First-principles data

According to DFT-PBEsol, ordered AlP₀.₅As₀.₅ (R3̄m) ((0001) in-plane biaxial strain of +1.6%) has an electronic DOS in a window of about ±0.2 eV centered on the Fermi energy of 0.340 states/eV per atom, a strain energy of 3.662 meV/atom and a mean in-plane stress σ_∥ (positive = tensile) of 2.129 GPa.